{"formula": "HfTiVTe6", "sg": "P3m1", "case": "-1.6% biaxial strain in the (0001) plane", "xc": "PBEsol+DMFT", "largest lasting moment of a d shell in the paramagnet [μB]": 1.429, "largest instantaneous moment of a d shell [μB]": 2.282, "mass enhancement of the quasiparticles": 2.035}
{"formula": "orthorhombic ZrNb6Au intermetallic", "sg": "#38", "xc": "PET-MAD-S 1.6 (machine-learned potential)", "lowest optical phonon at the zone centre (negative if imaginary) [cm⁻¹]": 89.90}